Simulation summary

According to HISS, a dangling-bond center As2O≡In• near the interface between Al2O3 and an In-terminated InAs(001) substrate (0.7 Å into the InAs from interface 2, the lower cation-terminated (001) face of InAs against Al2O3, total charge +1, reaction: In-H → bare In + H in a nearby bond) (remark: one path at one site in one model; the atom ends bonded to another, not bare; may include a change elsewhere in the stack; not checked against measurements) has a final-state energy relative to the neutral passivated site and a hole at the InAs valence-band maximum of -0.37 eV.